{"compound": "vanadyl arsenate", "space_group": "P4/nmm", "method": "BEEF-vdW", "electron effective mass [m0]": 3.31}
{"compound": "LiICl₂", "space_group": "P6₃/mmc", "method": "PBEsol+D3(BJ)", "electron effective mass [m0]": 0.48}
{"compound": "Ga₄Te₃Se", "space_group": "Pm", "method": "r²SCAN+D3(BJ)", "remark": "doubtful", "electron effective mass [m0]": 0.28}
{"compound": "NaBiSn₂O₆", "space_group": "R3", "method": "MGGAC", "electron effective mass [m0]": 0.69}
{"compound": "GaAl₄Sb₂As₃", "space_group": "R3m", "method": "HSE06", "electron effective mass [m0]": 0.10}
{"compound": "Li2ThGeSe4", "space_group": "P2/m", "method": "TASK", "electron effective mass [m0]": 0.92}
{"compound": "Ga₄Al₂Sb₃As₃", "space_group": "P4̄m2", "method": "TASK", "electron effective mass [m0]": 0.09}
{"compound": "Lu2C3N6", "space_group": "C2/m", "method": "HLE17", "electron effective mass [m0]": 0.87}
{"compound": "MgGa₂SeS₂Te", "space_group": "P1", "method": "GGA-PBEsol", "electron effective mass [m0]": 0.21}
{"compound": "NaAlBiH", "space_group": "P6₃mc", "method": "r²SCAN+D3(BJ)", "electron effective mass [m0]": 0.09}
{"compound": "B2NP", "space_group": "P-4m2", "method": "GFN1-xTB (tight binding)", "electron effective mass [m0]": 0.63}
{"compound": "zirconium germanate", "space_group": "I4₁md", "method": "r²SCAN", "electron effective mass [m0]": 0.40}
{"compound": "InAl₂PAs₂", "space_group": "I4̄m2", "method": "mBJ", "electron effective mass [m0]": 0.18}
{"compound": "CdHg2ZnSTe3", "space_group": "Amm2", "method": "HISS", "electron effective mass [m0]": 0.08}
{"compound": "RbCdInBr₆", "space_group": "P312", "method": "GGA-PBEsol", "electron effective mass [m0]": 0.49}
{"compound": "ScBi₃Se₂Te₄", "space_group": "Pm", "method": "rVV10", "electron effective mass [m0]": 0.30}
{"compound": "Pb₂Cd₃STe₄", "space_group": "R3m", "method": "r²SCAN", "electron effective mass [m0]": 0.21}
{"compound": "Sn₄PbSeTe₄", "space_group": "R3m", "method": "HSE12", "electron effective mass [m0]": 0.18}
{"compound": "Ge₄Sn₂S₄TeSe", "space_group": "Cm", "method": "r²SCAN", "remark": "doubtful: it relaxed to a cell whose proportions differ from the given one's by over 8%", "electron effective mass [m0]": 0.22}
{"compound": "Rb3KH4", "space_group": "Pm-3m", "method": "MS1", "electron effective mass [m0]": 0.54}
{"compound": "Ca₂CrMoO₈", "space_group": "I4̄m2", "method": "vdW-DF2", "electron effective mass [m0]": 1.80}
{"compound": "MnPtO₃", "space_group": "R3̄", "method": "GGA-PBEsol", "electron effective mass [m0]": 2.25}
{"compound": "Cs3AuC4N4", "space_group": "R3c", "method": "vdW-DF3-opt2", "electron effective mass [m0]": 1.56}
{"compound": "Sn₂AuI₇", "space_group": "P1̄", "method": "GGA-PBEsol", "remark": "doubtful", "electron effective mass [m0]": 0.40}